First-principles data

Crystal & Space group & System & Theory & Result \\
\hline
tetragonal Cr₅MgSe₈ & I4̄m2 & - & HSE06 & largest on-site spin moment 3.589 μ_B \\
SrCo2GeP & I4mm & (100) surface, 5.7 Å film & PET-OMat-S (machine-learned potential) & surface formation energy 1.2 J/m^2 \\
monoclinic ordered Rb₀.₅K₀.₅N₂ (010) surface & C2/m & 4.4 Å film & r2SCAN & mean nearest-neighbour distance 1.706 Å; extent of the slab's atomic coordinates along the surface normal 2.417 Å; shortest interatomic contact 1.161 Å \\
Y4SnC2Bi & P-6m2 & (11-20) surface, 5.4 Å film & HSE06 & density of states N(E) averaged over approximately E_F ± 0.2 eV 0.377 states/eV per atom \\
tetragonal Sb₂SiV₄ (101) surface & I4/mcm & 6.3 Å film & PBEsol & density of states N(E) averaged over approximately E_F ± 0.2 eV 0.939 states/eV per atom \\
tetragonal Fe₄Si₂Y (100) surface & P4₂/mnm & 10.5 Å film & HSE06 & total magnetic moment per atom 1.4 Bohr magnetons per atom \\
monoclinic Ba₄Bi₂O & P2₁/m & neutral missing barium atom (site 3 of 3), 28-atom cell & PBEsol+D3 & M_tot per cell 0.001 μ_B; largest on-site spin moment 0.000 μ_B \\
CuTaZn₂ & - & (110) slab, about 8 Å thick, with Au for the outermost Cu & r2SCAN & density of states N(E) averaged over approximately E_F ± 0.2 eV 0.327 states/eV per atom \\